Simulation summary

clean Ge(001)-(2×1) apart from the reaction site, reaction CH2CH(CH3)2* → H* + CH2C(CH3)2(g) (β-hydride elimination; the group's β H atom goes to a surface Ge atom that is two bonds from its site) at the two atoms of one dimer (Ge-CH2CH(CH3)2 and Ge-H), 2.56 nm² surface cell by r2SCAN+rVV10 → H-Ge bond length of the newly formed bond in the product 1.55 Å